{"formula": "conversion of adsorbed CHCHCHCHCH and adsorbed oxygen into adsorbed CHCHCCHCH and adsorbed OH on Mo(110)", "xc": "harmonic transition-state theory on optB88-vdW//rev-vdW-DF2", "remark": "the same calculation in rev-vdW-DF2 missed its lab check on barriers", "lg(k_f/s⁻¹) at 200 °C, site-normalised, unit coverages": -1.4, "lg(k_f/s⁻¹) at 300 °C, site-normalised, unit coverages": 1.1, "lg(k_f/s⁻¹) at 400 °C, site-normalised, unit coverages": 2.9, "log₁₀(k_−1/s⁻¹), reverse step, per site with θ = 1 for each reacting adsorbate, T = 300 °C": 6.4}
{"formula": "breakdown of SiH₃SiH₂ already adsorbed on ruthenium (0001) into SiH₃* and SiH₂*", "xc": "harmonic transition-state theory on RPBE//rev-vdW-DF2", "remark": "an adsorbate has partly split", "log10 of the rate constant of the forward reaction in s⁻¹ at 200 °C": 9.3, "log10 of the rate constant of the forward reaction in s⁻¹ at 300 °C": 9.9, "log10 of the rate constant of the forward reaction in s⁻¹ at 400 °C": 10.3}